| Crystal | Symmetry | Theory | Result |
|---|---|---|---|
| InPd2Th2 | P4/mbm | r²SCAN | In 5s PDOS per atom integrated over occupied states 1.2; occupied In 5s band center relative to the Fermi level -5.51 eV; In 5p PDOS per atom integrated over occupied states 2.1; occupied In 5p band center relative to the Fermi level -2.04 eV |
| Sn4Ir3NiSr2 | P-4m2 | r²SCAN | Sn 5p PDOS per atom integrated over occupied states 2.9; occupied Sn 5p band center relative to the Fermi level -3.35 eV |
| ThSO7Te | P21/c | r²SCAN | Th 6d PDOS per atom integrated over occupied states 1.3; centre of gravity of the occupied Th 6d states with respect to the top of the valence band -3.61 eV; Th 5f PDOS per atom integrated over occupied states 0.6; centre of gravity of the occupied Th 5f states with respect to the top of the valence band -2.12 eV; Te 5s PDOS per atom integrated over occupied states 1.4; centre of gravity of the occupied Te 5s states with respect to the top of the valence band -7.62 eV |
| Rh2ThB2C | I4/mmm | r²SCAN | B 2p PDOS per atom integrated over occupied states 2.3; occupied B 2p band center relative to the Fermi level -4.71 eV; C 2p PDOS per atom integrated over occupied states 3.3; occupied C 2p band center relative to the Fermi level -4.41 eV |
| Rh4CoLa2P3 | P-4m2 | r²SCAN | La 5d PDOS per atom integrated over occupied states 2.3; occupied La 5d band center relative to the Fermi level -3.06 eV; La 4f PDOS per atom integrated over occupied states 0.2; occupied La 4f band center relative to the Fermi level -2.26 eV; Co 3d PDOS per atom integrated over occupied states 7.6; occupied Co 3d band center relative to the Fermi level -3.22 eV |
| Cu2P | Fm-3m | r²SCAN | Cu 3d PDOS per atom integrated over occupied states 9.7; occupied Cu 3d band center relative to the Fermi level -3.37 eV; P 3p PDOS per atom integrated over occupied states 4.3; occupied P 3p band center relative to the Fermi level -4.50 eV |
| Sr2AgCl6 | P21/c | r2SCAN+rVV10 | Ag 4d PDOS per atom integrated over occupied states 9.5; centre of gravity of the occupied Ag 4d states with respect to the top of the valence band -3.31 eV; Cl 3p PDOS per atom integrated over occupied states 5.7; centre of gravity of the occupied Cl 3p states with respect to the top of the valence band -2.13 eV |
| C14H16N2O2S4 | P21/c | r2SCAN+rVV10 | N 2p PDOS per atom integrated over occupied states 3.5; centre of gravity of the occupied N 2p states with respect to the top of the valence band -6.64 eV; S 3p PDOS per atom integrated over occupied states 4.0; centre of gravity of the occupied S 3p states with respect to the top of the valence band -2.65 eV |
| Rb3Lu(PO4)2 | P-3m1 | r²SCAN | Rb 4p PDOS per atom integrated over occupied states 6.0; centre of gravity of the occupied Rb 4p states with respect to the top of the valence band -9.08 eV; Lu 5d PDOS per atom integrated over occupied states 1.3; centre of gravity of the occupied Lu 5d states with respect to the top of the valence band -3.77 eV; Lu 4f PDOS per atom integrated over occupied states 14; centre of gravity of the occupied Lu 4f states with respect to the top of the valence band -1.81 eV |
| AmCsCl3 | P4/mbm | r2SCAN+rVV10 | Cs 5p PDOS per atom integrated over occupied states 6.0; centre of gravity of the occupied Cs 5p states with respect to the top of the valence band -10.39 eV; Am 6d PDOS per atom integrated over occupied states 1.0; centre of gravity of the occupied Am 6d states with respect to the top of the valence band -5.81 eV; Am 5f PDOS per atom integrated over occupied states 7.0; centre of gravity of the occupied Am 5f states with respect to the top of the valence band -0.31 eV |
| Pr(ClO3)3·2H2O | P212121 | r2SCAN+rVV10 | O 2p PDOS per atom integrated over occupied states 4.7; centre of gravity of the occupied O 2p states with respect to the top of the valence band -3.02 eV |
| ErHg3 | P63/mmc | r²SCAN | Er 5d PDOS per atom integrated over occupied states 2.7; occupied Er 5d band center relative to the Fermi level -2.56 eV; Hg 5d PDOS per atom integrated over occupied states 9.9; occupied Hg 5d band center relative to the Fermi level -7.78 eV |
| Sn2IrCoLa6 | C2/m | r²SCAN | La 5d PDOS per atom integrated over occupied states 2.1; occupied La 5d band center relative to the Fermi level -2.03 eV; La 4f PDOS per atom integrated over occupied states 0.2; occupied La 4f band center relative to the Fermi level -1.68 eV; Co 3d PDOS per atom integrated over occupied states 7.9; occupied Co 3d band center relative to the Fermi level -2.10 eV |
| Bi2Ga3 | R-3c | r2SCAN+rVV10 | Ga 4s PDOS per atom integrated over occupied states 1.4; occupied Ga 4s band center relative to the Fermi level -5.43 eV; Ga 4p PDOS per atom integrated over occupied states 1.7; Bi 6s PDOS per atom integrated over occupied states 1.7; occupied Bi 6s band center relative to the Fermi level -10.94 eV; Bi 6p PDOS per atom integrated over occupied states 3.0 |
| Sn3In3La2 | Pmmm | r²SCAN | La 5d PDOS per atom integrated over occupied states 2.4; occupied La 5d band center relative to the Fermi level -2.48 eV; La 4f PDOS per atom integrated over occupied states 0.2; occupied La 4f band center relative to the Fermi level -1.13 eV; In 5s PDOS per atom integrated over occupied states 1.2; occupied In 5s band center relative to the Fermi level -5.08 eV |
| ULuF6 | Fm-3m | r2SCAN+U | Lu 5d PDOS per atom integrated over occupied states 0.9; centre of gravity of the occupied Lu 5d states with respect to the top of the valence band -7.38 eV; Lu 4f PDOS per atom integrated over occupied states 14; centre of gravity of the occupied Lu 4f states with respect to the top of the valence band -5.13 eV; U 6d PDOS per atom integrated over occupied states 0.8; centre of gravity of the occupied U 6d states with respect to the top of the valence band -7.41 eV |
| CrCdKF6 | P-31c | r2SCAN+U | K 3p PDOS per atom integrated over occupied states 6.0; centre of gravity of the occupied K 3p states with respect to the top of the valence band -10.90 eV; Cd 4d PDOS per atom integrated over occupied states 10; centre of gravity of the occupied Cd 4d states with respect to the top of the valence band -6.40 eV; Cr 3d PDOS per atom integrated over occupied states 3.8; centre of gravity of the occupied Cr 3d states with respect to the top of the valence band -1.89 eV |
| TaCa5N5 | Pbcm | r²SCAN | Ta 5d PDOS per atom integrated over occupied states 3.0; centre of gravity of the occupied Ta 5d states with respect to the top of the valence band -2.62 eV; N 2p PDOS per atom integrated over occupied states 4.6; centre of gravity of the occupied N 2p states with respect to the top of the valence band -1.41 eV |
| SnFe3Ge | R-3m | r²SCAN | Ge 4s PDOS per atom integrated over occupied states 1.6; occupied Ge 4s band center relative to the Fermi level -9.24 eV; Ge 4p PDOS per atom integrated over occupied states 3.1; occupied Ge 4p band center relative to the Fermi level -3.87 eV |
| Au2SiS3 | Cmc21 | r2SCAN+rVV10 | Au 5d PDOS per atom integrated over occupied states 9.6; centre of gravity of the occupied Au 5d states with respect to the top of the valence band -3.58 eV; Si 3p PDOS per atom integrated over occupied states 2.2; S 3p PDOS per atom integrated over occupied states 4.6; centre of gravity of the occupied S 3p states with respect to the top of the valence band -4.12 eV |
| GaIr6Fe | P4/mmm | r²SCAN | Fe 3d PDOS per atom integrated over occupied states 6.5; occupied Fe 3d band center relative to the Fermi level -3.54 eV; Ir 5d PDOS per atom integrated over occupied states 7.9; occupied Ir 5d band center relative to the Fermi level -3.31 eV; Ga 4s PDOS per atom integrated over occupied states 1.1; occupied Ga 4s band center relative to the Fermi level -7.99 eV |
| InIr5Sc6 | Immm | r²SCAN | Sc 3d PDOS per atom integrated over occupied states 1.9; occupied Sc 3d band center relative to the Fermi level -2.81 eV; Ir 5d PDOS per atom integrated over occupied states 8.1; occupied Ir 5d band center relative to the Fermi level -3.04 eV; In 5s PDOS per atom integrated over occupied states 1.2; occupied In 5s band center relative to the Fermi level -6.63 eV |
| C13H9Cu2N3O4 | Pc | r2SCAN+rVV10 | Cu 3d PDOS per atom integrated over occupied states 9.6; centre of gravity of the occupied Cu 3d states with respect to the top of the valence band -1.00 eV; C 2p PDOS per atom integrated over occupied states 2.4; centre of gravity of the occupied C 2p states with respect to the top of the valence band -5.63 eV; O 2p PDOS per atom integrated over occupied states 4.7; centre of gravity of the occupied O 2p states with respect to the top of the valence band -4.49 eV |
| ZnNi2 | P2/m | r²SCAN | Ni 3d PDOS per atom integrated over occupied states 8.9; occupied Ni 3d band center relative to the Fermi level -1.84 eV; Zn 3d PDOS per atom integrated over occupied states 10; occupied Zn 3d band center relative to the Fermi level -7.42 eV |
| AlGe | Cm | r²SCAN | Al 3p PDOS per atom integrated over occupied states 1.8; occupied Al 3p band center relative to the Fermi level -4.65 eV; Ge 4s PDOS per atom integrated over occupied states 1.3; occupied Ge 4s band center relative to the Fermi level -8.63 eV; Ge 4p PDOS per atom integrated over occupied states 2.9; occupied Ge 4p band center relative to the Fermi level -3.19 eV |
| InI3O9 | P63 | r²SCAN | O 2p PDOS per atom integrated over occupied states 4.9; centre of gravity of the occupied O 2p states with respect to the top of the valence band -1.96 eV |
| K2Cl3F6 | P-1 | r²SCAN | K 3p PDOS per atom integrated over occupied states 6.0; centre of gravity of the occupied K 3p states with respect to the top of the valence band -11.02 eV; Cl 3p PDOS per atom integrated over occupied states 4.4; centre of gravity of the occupied Cl 3p states with respect to the top of the valence band -2.74 eV; F 2p PDOS per atom integrated over occupied states 5.4; centre of gravity of the occupied F 2p states with respect to the top of the valence band -3.28 eV |
| Ga3Ru4W | R-3m | r²SCAN | Ga 4p PDOS per atom integrated over occupied states 2.1; occupied Ga 4p band center relative to the Fermi level -4.18 eV |
| Ba(XeF2)5(AsF6)2 | Fmmm | r²SCAN | Ba 5p PDOS per atom integrated over occupied states 6.0; centre of gravity of the occupied Ba 5p states with respect to the top of the valence band -9.55 eV; As 4s PDOS per atom integrated over occupied states 0.6; centre of gravity of the occupied As 4s states with respect to the top of the valence band -9.51 eV; As 4p PDOS per atom integrated over occupied states 0.9; centre of gravity of the occupied As 4p states with respect to the top of the valence band -5.72 eV |
| Rh2NdGe2 | I4/mmm | r²SCAN | Nd 5d PDOS per atom integrated over occupied states 2.1; occupied Nd 5d band center relative to the Fermi level -2.77 eV; Rh 4d PDOS per atom integrated over occupied states 8.3; occupied Rh 4d band center relative to the Fermi level -3.09 eV; Ge 4s PDOS per atom integrated over occupied states 1.3; occupied Ge 4s band center relative to the Fermi level -9.55 eV |
| VAgRb2Se4 | Fddd | r2SCAN+rVV10 | Rb 4p PDOS per atom integrated over occupied states 6.0; centre of gravity of the occupied Rb 4p states with respect to the top of the valence band -10.66 eV; Ag 4d PDOS per atom integrated over occupied states 9.7; centre of gravity of the occupied Ag 4d states with respect to the top of the valence band -3.86 eV; V 3d PDOS per atom integrated over occupied states 3.8; centre of gravity of the occupied V 3d states with respect to the top of the valence band -2.27 eV |
| Ga4Au5Ni | C2/m | r²SCAN | Ga 4p PDOS per atom integrated over occupied states 2.2; occupied Ga 4p band center relative to the Fermi level -3.99 eV |